First-principles data

PBEsol ΔSCF on HSE06 geometries run on bilayer of a-Al2O3 on top of a-SiO2, Al atom (bonded to 1 H at 1.62 Å and 3 O at 1.71 to 1.81 Å; bonded to the added H; at the interface) at interstitial H (charge -1; 0.3 Å into the amorphous SiO2 from the interface) in a stack (remark: atoms' shifts narrowly missed their lab check; one small model of the interface; includes a wider rearrangement of the stack; atoms move off their sites; the frozen core made Al's shifts 12% off in test molecules) finished: ΔBE (Al 2p, same atom, with defect minus without) = -1.18 eV, Al 2p chemical shift due to initial-state effects, relative to the same atom in the defect-free system = -0.98 eV, final-state relaxation contribution to the Al 2p BE shift vs. the same atom with no defect = -0.20 eV
r2SCAN+rVV10 run on clean W(110), inhibitor layer of pentanenitrile (bound by BuCN → C5H8N* + ½ H2), surface cell area 1.48 nm² (remark: this method missed its lab check on layers' densities and losses) finished: full-layer coverage, until sites run out or further molecules gain over 2.0 eV less than the first = 2.7 molecules per nm²
r²SCAN run on Nb at the (10-12)[1-210] symmetric tilt grain boundary in hcp Ru, most stable site, one solute atom per 0.69 nm² finished: shortest Nb-Ru distance from the solute = 2.60 Å, Bader charge of the Nb solute = 1.32 e, Voronoi volume of the Nb solute = 15.2 Å³
r²SCAN run on amorphous 1:3:6 indium-gallium-zinc oxide, Zn atom (bonded to 4 O at 1.88 to 2.04 Å), pristine, quenched model 3 (remark: such values missed their lab check; a learned potential made the glass; the sign means little, as η is near 1) finished: ⁶⁷Zn NMR quadrupolar coupling parameter C_Q = -22.4 MHz, electric field gradient asymmetry parameter = 0.93
HSE06 on r2SCAN geometries run on amorphous InGaZnO4 (cooled at 270 K/ps), Zn atom (bonded to 4 O; 3.74 Å from the defect) at an O vacancy (charge +2; the missing O was bonded to 1 In and 2 Zn; nearest metals Zn at 1.9 Å, Zn at 2.3 Å, In at 2.4 Å, Zn at 3.3 Å and In at 3.3 Å) (remark: such values missed their lab check; a learned potential made the glass) finished: ⁶⁷Zn NMR quadrupolar coupling parameter C_Q = -22.1 MHz
r²SCAN run on diamond-cubic Ge (Fd-3m), nickel at an interstitial site, electrically neutral (remark: rough, as an atom is too loosely held to be harmonic) finished: stretching force constant between nickel and each of its 6 nearest germanium atoms = 3.0 eV/Å²
HSE06 run on rhombohedral LaAlO3, lanthanum vacancy, lowest formation energy configuration for each q (remark: rough, as the host's stress is far from linear; the supercell may bias an open shell's anisotropy; it may have changed its form; not checked against measurements) finished: formation enthalpy change of the defect in charge state -1 with -2% equibiaxial strain in the (001) plane, Fermi energy at the valence-band edge = 132 meV
BEEF-vdW + harmonic transition-state theory on rescaled rev-vdW-DF2 geometries and vibrations run on F migration at Al(111) (toward the bulk), fluorine coverage 2.0 nm⁻², from the most favorable site on the surface to the most favorable one at most 2.15 Å beneath it (remark: not checked against measurements; has an imaginary mode, so a lower structure may lie near) finished: decadic logarithm of the 200 °C rate coefficient in s⁻¹ = -9.7, decadic logarithm of the 300 °C rate coefficient in s⁻¹ = -5.9, decadic logarithm of the 400 °C rate coefficient in s⁻¹ = -3.2